Simulation summary

With rev-vdW-DF2, we obtain for atomic F on the Si-terminated hexagonal MoSi2(10-11) surface (the most weakly bound atom of an adsorbed layer of 5.6 F atoms/nm² (4 per cell), with the others left on the surface, most stable site) a height of F relative to the top atomic plane of the clean surface of 2.16 Å, a closest fluorine–silicon contact distance of 1.62 Å, a distance from F to its nearest F neighbor in the adlayer of 2.53 Å and a q_Bader(F) of -0.82 e.
Calculations on a surface Si atom (bonded to 3 N; 0.2 Å below the adsorbate-free surface's top heavy atom; Si-N 1.64 to 1.68 Å) beside reacted SiCl4 (split into Cl2Si (on N) and 2 × Cl (on Si)) on beta-Si3N4 (10-10) (clean surface) (surface coverage 0.76 nm⁻²) with r2SCAN ΔSCF on r2SCAN+rVV10 geometries (remark: its lab check passed, but had no case like this; other products may be lower) yield an E_B(Si 2p3/2) (adsorbate-free surface E_vac = 0, calibrated to one experimental line) of 108.06 eV, a Si 2p3/2 chemical shift referenced to the substrate's own Si 2p3/2 line of 0.67 eV, a Si 2p3/2 initial-state shift vs. the substrate line of 0.69 eV and a final-state (screening) contribution to the Si 2p3/2 binding energy shift from the substrate line of -0.02 eV.
Calculations on a C atom (in C3H8N; bonded to 2 H, N and C) of the adsorbed product of the step Zr(NEtMe)4 → Zr(NEtMe)3* + NEtMe* on bare, unpassivated (100) TiN (surface coverage 0.86 nm⁻²) with r2SCAN ΔSCF on r2SCAN+rVV10 geometries (remark: not checked against measurements; the product may have lower forms; the hole is probably overscreened in this small cell) yield a core-level C 1s binding-energy shift (relative to C bonded to 2 H, N and C in gaseous Zr(NEtMe)4, after adding the adsorbate-free surface's work function) of -1.65 eV and a final-state (screening) part of the C 1s shift (relative to C bonded to 2 H, N and C in gaseous Zr(NEtMe)4, after adding the adsorbate-free surface's work function) of -1.91 eV.
With DD-PBE0 on HSE06 geometries, we obtain for a Zn–vacancy defect pair (Zn_{Ga}–V_{O}) in ZnGaInO4 in P2/m (Ga and Zn ordered in rows, charge 0, spin 1/2, on the O site with 2 Ga and 2 Zn at a mean 1.99 Å, about Cs symmetry, nucleus: O with 2 Ga at 1.87 to 1.95 Å and 2 Zn at 2.05 to 2.21 Å, 2.21 Å from the atom with the most spin, mean of 2 alike) (remark: this charge is never the stable one) an isotropic ¹⁷O hyperfine constant A_iso of -57.5 MHz, an axial component of the ¹⁷O hyperfine tensor, (A∥ − A_iso)/2 of -5.39 MHz and a Voronoi spin population of the atom of 0.042 electrons.
Calculations on the gas-phase reaction HfCl4 + Si(OH)3(Si(OH)3) → Hf(Si(OH)3)Cl3 + SiCl(OH)3 (second reactant: a molecular model of an oxygen vacancy, which is an Si-Si bond; surface modeled: silica) with ωB97X-D3(BJ) (remark: the new group bends back onto the metal, which a surface may not allow) yield a Hf-Si distance (new bond, first product) of 2.63 Å, a first-product Mayer bond order for the newly created Hf–Si bond of 0.88 and a Hirshfeld charge of Hf in the first product of 0.56 e.
With r2SCAN-D4//ωB97X-D3(BJ), we obtain for the gas-phase ligand-exchange reaction RhH(CO)4 + Ga(CH3)3 → Rh(CH3)(CO)4 + GaH(CH3)2 (remark: not checked against measurements; a far lower saddle may exist) a 298 K activation enthalpy for the singlet channel measured from the separated-reactant asymptote of 169.8 kJ mol⁻¹.
With r2SCAN+rVV10, we obtain for a single Ir atom adsorbed on Pt(111) a d_min(adatom–Pt) at the lowest-energy adsorption site of 2.43 Å, a h_ad at the global-minimum site (zero at the clean surface's outermost atom) of 1.67 Å, a Bader charge in the ground-state adsorption site of 0.13 e, a magnitude of the Hirshfeld atomic spin population N↑ − N↓ of the adatom at the minimum-energy site of 1.36 μB and an energy in the hcp hollow less that in the fcc hollow of 0.235 eV.
Calculations on Sb (Si site) at the Si-term. NiSi2(111)/Si-term. 3C-SiC(111) coincidence interface (1 solute per 1.13 nm², 9:13 surface unit cell match, twist angle 13.9°, SiC strain 2.9% and 2.9%) with DFT (r2SCAN) (remark: not checked against measurements; an idealized interface, with no sites tried inside the SiC) yield a lowest segregation energy, referenced to a substitutional site in bulk NiSi2 (negative values favour segregation) of -0.93 eV.
Calculations on gaseous V(NtBu)H3 (name: (tert-butylimido)trihydridovanadium) with PBE0-D3(BJ)//ωB97X-D3(BJ) (remark: not checked against measurements; the double hybrid and the other functionals disagree) yield a vertical IP of 9.83 eV.
With HSE06 on r2SCAN geometries, we obtain for an O atom (bonded to 1 In and 2 Ga; 2.50 Å from the defect) at an O vacancy (charge +2; the missing O was bonded to 3 Ga; nearest metals Ga at 1.8 Å, Ga at 2.1 Å, Ga at 2.8 Å, In at 3.1 Å and Ga at 3.5 Å) in a-In-Ga-O (cation ratio In:Ga = 1:2) (remark: such values missed their lab check; a learned potential made the glass) a ¹⁷O NMR quadrupolar coupling parameter C_Q of 3.70 MHz.
Calculations on O at a vacancy of Si near Si on Ti's site in Ti5Si3 in P6_3/mcm (on one Ti 4d site) with DFT (r2SCAN) (remark: not checked against measurements; probably only metastable against splitting into two defects) yield a formation energy relative to that of interstitial O next to a vacancy of Ti, vacancy on the 4d Ti site of -0.21 eV.
With r2SCAN+rVV10//rev-vdW-DF2, we obtain for the dissociation of adsorbed SiFCH3 into adsorbed SiCH3 and F on Ni/Si-terminated NiSi(010) (b < a < c setting) (remark: not checked against measurements) a reaction energy with each species adsorbed separately of -0.41 eV.
With rev-vdW-DF2, we obtain for the reaction Al(CH3)3* → Al(CH3)2* + CH3* on Al-terminated Al3Ti(110) precovered with 15.0 F per nm² (1.4 nm² cell) (remark: this method missed its lab check on clean surfaces' barriers; the surface itself rearranges; the layer has a lower arrangement that the search missed; the saddle has no imaginary mode on a rigid slab; may include a further rebuilding of the surface; the saddle is mainly another motion than the bond's breaking) an activation barrier relative to the adsorbed reactant of 0.61 eV.
Calculations on dissolved Mn in TiB2 in P6/mmm (element-rich limits at μ_i = μ_i(pure element) or where a vacancy formation energy reaches zero, other compounds neglected) with DFT (r2SCAN) (remark: not checked against measurements; may not be converged with the cell's size; this route is in doubt) yield an equilibrium E_a for interstitial diffusion from the ground-state site, Ti-rich of 6.21 eV and an equilibrium E_a for interstitial diffusion from the ground-state site, B-rich of 9.57 eV.
Calculations on a zero-bias junction of FE Hf0.5Zr0.5O2(001) (Pca2_1) with O-terminated RuO2(100) on both sides (8 cation planes thick, ordered alloy, rutile RuO2 strained to fit the film, abrupt single-domain model, polarization counted from cubic fluorite, with 1/2 O removed and 1/2 N added for each outermost cation at its top interface, polarized toward the top interface, at the interface that the polarization points toward) with r2SCAN+rVV10 (remark: not checked against measurements; an electrode reconstructed; the film became distorted at an interface; the film reconstructed here) yield a largest outward offset of the film's O from its terminal cation layer of 1.08 Å.
With r2SCAN molecular dynamics, we obtain for a recoiling F atom in AlF3 (α-AlF3 structure, PKA bonded to 2 Al, 176-atom cell, T = 0 K, PKA direction [-0.81 -0.19 1 0.1], 79° off the closest bond direction, path passing 0.8 Å from the F atom 3.3 Å downstream) a greatest distance of the primary recoil atom from its original site for an initial kinetic energy of 11.9 eV of 1.95 Å, a greatest distance of the primary recoil atom from its original site for an initial kinetic energy of 14.3 eV of 2.09 Å, a greatest distance of the primary recoil atom from its original site for an initial kinetic energy of 17.2 eV of 2.22 Å, a greatest distance of the primary recoil atom from its original site for an initial kinetic energy of 20.6 eV of 2.37 Å, a greatest distance of the primary recoil atom from its original site for an initial kinetic energy of 24.8 eV of 2.63 Å and a greatest distance of the primary recoil atom from its original site for an initial kinetic energy of 29.7 eV of 2.71 Å.
Calculations on a C–vacancy defect pair (C_{O}–V_{O}) in ZrSiO4 in I4_1/amd (at the lowest point of the migration energy curve) with DFT-PBEsol (remark: not checked against measurements) yield a trace of the relaxation volume tensor for q = -2, E_F at the VBM of 5.3 Å^3 and a relaxation volume (charge state -2, electron reservoir at the CBM) of -3.0 Å^3.
With r2SCAN+rVV10, we obtain for ZrO2:La (Pca2₁, 6.25% cation-site substitution, 1.56% of O sites vacant for charge balance) ((001) thin film under +1% biaxial strain, one quasirandom Zr30La2O63 supercell) a (σ_xx + σ_yy)/2 with z along the plane normal, tensile positive of 3.8 GPa.
With transition-state theory on r2SCAN+rVV10, we obtain for a single Pd atom adsorbed on Au(100) (remark: this method missed its lab check on barriers) an adatom hop rate per path along the easy diffusion direction at 25 °C of 0.00030 s⁻¹, an adatom hop rate per path along the easy diffusion direction at 100 °C of 0.49 s⁻¹, an adatom hop rate per path along the easy diffusion direction at 250 °C of 2300 s⁻¹ and an adatom hop rate per path along the easy diffusion direction at 400 °C of 250000 s⁻¹.
With LAK with a full core hole on r2SCAN geometries, we obtain for an O atom (neighbours Zn at 1.98 Å (which has 5 O), In at 2.14 Å (6 O), In at 2.22 Å (4 O), In at 2.35 Å (6 O); 3.53 Å from the defect) at an O vacancy (charge 0; the missing O was bonded to 1 In, 1 Ga and 1 Zn; nearest metals In at 1.8 Å, Ga at 2.0 Å, Zn at 2.2 Å, In at 3.3 Å and In at 3.5 Å) in amorphous indium gallium zinc oxide with an atomic ratio of In:Ga:Zn = 2:3:1 (broadening width 1 eV, energies corrected to reproduce the experimental peak in ZnO) (remark: not checked against measurements; a learned potential made the glass; includes a lasting rearrangement of the glass) an O K-edge XAS peak cross-section (1st of 2 peaks) of 1.19 Mb and an oxygen K-edge photoabsorption cross section at peak 2 of 2 of 0.63 Mb.
Calculations on a Sc–vacancy defect pair (Sc_{Si}–V_{Si}) in 4H-SiC (hk configuration on Si sites, total magnetic moment 3 μ_B for q = -2 and 2 μ_B for q = -3) with DFT (r2SCAN) (remark: the same atoms are lower as another defect; the spin is unsure; the pair isn't bound at some charges) yield a configuration-coordinate difference ΔQ between the q = -2 and q = -3 equilibrium geometries of 1.49 amu^½ Å and a maximum atomic displacement between charge states -2 and -3 of 0.18 Å.
Calculations on V_O–N complex near the a-HfO2/a-In3GaZn2O8 interface (z = 0.1 Å into amorphous HfO2, with z = 0 at interface 1) with DFT (r2SCAN) (remark: one site in one model; includes a wider rearrangement of the stack; the same calculation in HSE06 missed its lab check) yield an E(+5/+4) − E_V, with E_V of amorphous In3GaZn2O8 of 0.69 eV and an E(+5/+1) − E_V, with E_V of amorphous In3GaZn2O8 of 0.65 eV.
With PBEsol on HSE06 geometries, we obtain for a Fe atom occupying a Ga lattice site (Fe_{Ga}) in beta-Ga2O3 in C2/m (charge -1, spin 2, on the Ga site with 6 O at a mean 2.00 Å, about Cs symmetry, nucleus: Ga with 4 O at 1.81 to 1.87 Å, 3.34 Å from the atom with the most spin, mean of 2 alike) (remark: the isotropic part lacks core polarization) an isotropic hyperfine parameter a(⁶⁹Ga) of 8.71 MHz and a dipolar hyperfine coupling T(⁶⁹Ga) (A∥ = A_iso + 2T) of 0.73 MHz.
With optB88-vdW//rev-vdW-DF2, we obtain for *Al(CH3)3F + *RuF4 → *Al(CH3)2F + *Ru(CH3)F4 on the mixed Al/Ru-terminated RuAl(110) surface (remark: this method puts whole depositions too far uphill; a bond is so stretched that an adsorbate may be little more than its pieces) a reaction energy with each species adsorbed separately of -0.61 eV.
With DD-RSH-CAM, we obtain for a Ga atom occupying a Bi lattice site (Ga_{Bi}) in BiSbTe3 in P2/m (alloy with ordered site occupancies) (remark: a further charge may be stable; a charge may not be stable; a lower state may be missing; this method missed its lab check) a lowest stable charge state of -2 e.
Calculations on a N–H defect pair (N_{O}–H_{i}) in tetragonal SnO (charge 0, C1 but nearly Cs symmetry, local vibrational mode: the 2nd highest of 4, a bend or wag of H across its bond to N) with DFT (r2SCAN) yield a ν_harm of 1017 cm-1, a harmonic vibrational frequency of the deuterated defect (H → D) of 733 cm-1 and a harmonic wavenumber after ¹⁴N → ¹⁵N isotopic substitution at the defect N atom of 1016 cm-1.
With rev-vdW-DF2, we obtain for the band of the O-H stretch of hydrogen-bonded OH bonded to three Al (one mode per cell) at the reacting site after the step O-SiMe3* + Al2Me6 → O-Al2Me5* + SiMe4 (earlier: SiMe3(NMe2) binds at O-H and loses NMe2 as HNMe2) on hydroxylated α-Al2O3(0001), with 15.3 bridging OH per nm² (1.4 nm² cell) (remark: not checked against measurements; the product may have lower forms) an IR band intensity per simulation cell (electric field along the surface normal) of 3.2 km/mol.
With binary-encounter-Bethe (BEB) theory on G0W0 levels//ωB97X-D3(BJ), we obtain for gaseous GeCl3(NH2) (name: aminotrichlorogermane) (remark: not checked against measurements) a total EI cross section (100 eV) of 14.9 Å², a total EI cross section (200 eV) of 11.5 Å², a total EI cross section (500 eV) of 6.62 Å² and a total EI cross section (1000 eV) of 3.97 Å².
With DFT (r2SCAN), we obtain for Al3Nb in I4/mmm (D0₂₂ lattice under equibiaxial tension in (100), out-of-plane stress relaxed) a volume strain ε_V at 0.8% in-plane biaxial strain of 1.1 %, a volume strain ε_V at 2% in-plane biaxial strain of 2.9 %, a volume strain ε_V at 4% in-plane biaxial strain of 5.7 %, a volume strain ε_V at 6% in-plane biaxial strain of 8.4 % and a volume strain ε_V at 8% in-plane biaxial strain of 11.0 %.
Calculations on an overlayer of AlCl on Al-terminated Ni2Al3(10-11) (slab area 1.21 × 10⁻¹⁴ cm² per cell) with RPBE//rev-vdW-DF2 (remark: not checked against measurements; at best metastable in rev-vdW-DF2) yield a ΔE_ads per adsorbate (mean, 10.8 nm^-2, negative = exothermic) of -1.25 eV.
Calculations on an interstitial O atom near the interface of a SiO2 layer on Si(001) (2.8 Å into the Si from interface 1, bonded to 2 Si at charge 0, Fermi level at the VBM of Si, against O2 molecules) with hybrid DFT (HSE06) (remark: one site in one model; not checked against measurements) yield an E_f (q = 0) of -2.96 eV.
With hybrid DFT (HSE06), we obtain for Re on Zr's site in HfZrO4 in Cmmm (remark: spin-orbit coupling matters here, and is left out; less sure for a partly filled d or f shell; the host's gap may be too narrow) a trap level E_t − E_v (3+/2+) of 1.68 eV, a trap depth E_c − E_t (3+/2+) of 3.68 eV, a trap level E_t − E_v (2+/+) of 2.18 eV, a trap depth E_c − E_t (2+/+) of 3.18 eV, a trap level E_t − E_v (+/0) of 2.50 eV and a trap depth E_c − E_t (+/0) of 2.86 eV.